Q: What does DD-r2SCAN give for a pair made of As at the Si position and a C-site vacancy in 4H-SiC (P63mc) (at the h site of Si and the k site of C, spin moment 0 μB in charge state +3 and 1 μB in charge state +2) (remark: the pair isn't bound at some charges; such values missed their lab check)?
A: The reorganisation energy λ for q = +3, starting at the q = +2 equilibrium geometry is 0.53 eV, the S (q = +3, from the q = +2 geometry) is 14, the effective phonon energy at charge +3, +3/+2 configuration coordinate is 33 meV, the reorganisation energy λ for q = +2, starting at the q = +3 equilibrium geometry is 0.53 eV, the S (q = +2, from the q = +3 geometry) is 14 and the effective phonon energy at charge +2, +3/+2 configuration coordinate is 33 meV.

Q: What does r2SCAN meta-GGA give for Pb on Si's site in α-quartz SiO2 (P3221) (net spin 1 μB at charge -1 and 0 μB at charge -2) (remark: such values missed their lab check)?
A: The reorganisation energy λ for q = -1, starting at the q = -2 equilibrium geometry is 1.75 eV and the reorganisation energy λ for q = -2, starting at the q = -1 equilibrium geometry is 1.60 eV.

Task: estimate the r2SCAN meta-GGA result for interstitial B in monoclinic HfO2 (P21/c) (net spin 0 μB at charge +3 and 1 μB at charge +2, in a metastable form at charge +2) (remark: one charge is never the lowest (negative U); from an extrapolated curve; such values missed their lab check).
Answer: reorganisation energy λ for q = +2, starting at the q = +3 equilibrium geometry 0.88 eV and S (q = +2, from the q = +3 geometry) 29

Task: estimate the HISS result for interstitial Si in β-Si3N4 (P63/m) (net spin 1 μB at charge -3 and 0 μB at charge -4, in a metastable form at charge -3) (remark: an unsure charge correction; such values missed their lab check).
Answer: reorganisation energy λ for q = -3, starting at the q = -4 equilibrium geometry 1.16 eV, S (q = -3, from the q = -4 geometry) 22, effective phonon energy at charge -3, -3/-4 configuration coordinate 46 meV, reorganisation energy λ for q = -4, starting at the q = -3 equilibrium geometry 1.07 eV, S (q = -4, from the q = -3 geometry) 20 and effective phonon energy at charge -4, -3/-4 configuration coordinate 48 meV

Q: What does HISS give for an In-vacancy complex in diamond cubic Si (Fd-3m) (overall spin moment 0 μB when the defect charge is +1, 1 μB when it is 0) (remark: it has rearranged away from the named sites; such values missed their lab check)?
A: The reorganisation energy λ for q = +1, starting at the q = 0 equilibrium geometry is 0.05 eV, the S (q = +1, from the q = 0 geometry) is 2.0, the effective phonon energy at charge +1, +1/0 configuration coordinate is 24 meV, the reorganisation energy λ for q = 0, starting at the q = +1 equilibrium geometry is 0.05 eV, the S (q = 0, from the q = +1 geometry) is 1.9 and the effective phonon energy at charge 0, +1/0 configuration coordinate is 24 meV.

Task: estimate the DD-r2SCAN result for Re on Zr's site in monoclinic ZrO2 (P21/c) (net spin 1 μB at charge +2 and 2 μB at charge +1) (remark: such values missed their lab check).
Answer: reorganisation energy λ for q = +2, starting at the q = +1 equilibrium geometry 0.98 eV, S (q = +2, from the q = +1 geometry) 20, effective phonon energy at charge +2, +2/+1 configuration coordinate 43 meV, reorganisation energy λ for q = +1, starting at the q = +2 equilibrium geometry 1.05 eV, S (q = +1, from the q = +2 geometry) 22 and effective phonon energy at charge +1, +2/+1 configuration coordinate 42 meV

Task: estimate the HISS result for B at the Al position in w-AlN (overall spin moment 1 μB when the defect charge is +1, 0 μB when it is 0) (remark: from an extrapolated curve; such values missed their lab check).
Answer: reorganisation energy λ for q = +1, starting at the q = 0 equilibrium geometry 2.32 eV and S (q = +1, from the q = 0 geometry) 43

Q: What does r2SCAN meta-GGA give for Pt at the Ga position in wurtzite GaN (overall spin moment 2 μB when the defect charge is +1, 3 μB when it is 0) (remark: such values missed their lab check)?
A: The reorganisation energy λ for q = +1, starting at the q = 0 equilibrium geometry is 0.44 eV, the S (q = +1, from the q = 0 geometry) is 13, the effective phonon energy at charge +1, +1/0 configuration coordinate is 27 meV, the reorganisation energy λ for q = 0, starting at the q = +1 equilibrium geometry is 0.53 eV, the S (q = 0, from the q = +1 geometry) is 15 and the effective phonon energy at charge 0, +1/0 configuration coordinate is 29 meV.

Task: estimate the HISS result for Pd at the Al position in alpha-Al2O3 (overall spin moment 0 μB when the defect charge is +1, 1 μB when it is 0) (remark: such values missed their lab check).
Answer: reorganisation energy λ for q = +1, starting at the q = 0 equilibrium geometry 1.42 eV, S (q = +1, from the q = 0 geometry) 18, effective phonon energy at charge +1, +1/0 configuration coordinate 70 meV, reorganisation energy λ for q = 0, starting at the q = +1 equilibrium geometry 1.53 eV, S (q = 0, from the q = +1 geometry) 21 and effective phonon energy at charge 0, +1/0 configuration coordinate 67 meV

Q: What does HSE06 hybrid DFT give for Rh at the Ga position in InGaZnO4 (P2/m) (ordered cations, spin moment of 2 μB in the 0 charge state and 1 μB in the -1 charge state) (remark: such values missed their lab check)?
A: The reorganisation energy λ for q = 0, starting at the q = -1 equilibrium geometry is 1.02 eV, the S (q = 0, from the q = -1 geometry) is 38, the effective phonon energy at charge 0, 0/-1 configuration coordinate is 22 meV, the reorganisation energy λ for q = -1, starting at the q = 0 equilibrium geometry is 0.98 eV, the S (q = -1, from the q = 0 geometry) is 36 and the effective phonon energy at charge -1, 0/-1 configuration coordinate is 22 meV.

Task: estimate the DD-r2SCAN result for the Ga self-interstitial in β-Ga2O3 (C2/m) (overall spin moment 0 μB when the defect charge is +3, 1 μB when it is +2) (remark: one charge is never the lowest (negative U); from an extrapolated curve; such values missed their lab check).
Answer: reorganisation energy λ for q = +2, starting at the q = +3 equilibrium geometry 1.45 eV and S (q = +2, from the q = +3 geometry) 34

Q: What does HISS give for a pair made of a Si-site vacancy and F in an interstitial position in zinc-blende Si0.5Ge0.5 (chemically ordered alloy, total spin moment of 1 μ_B in the 0 charge state and 2 μ_B in the -1 charge state) (remark: the same atoms are lower as another defect; the spin is unsure; such values missed their lab check)?
A: The reorganisation energy λ for q = 0, starting at the q = -1 equilibrium geometry is 0.23 eV, the S (q = 0, from the q = -1 geometry) is 19, the effective phonon energy at charge 0, 0/-1 configuration coordinate is 12 meV, the reorganisation energy λ for q = -1, starting at the q = 0 equilibrium geometry is 0.18 eV, the S (q = -1, from the q = 0 geometry) is 15 and the effective phonon energy at charge -1, 0/-1 configuration coordinate is 12 meV.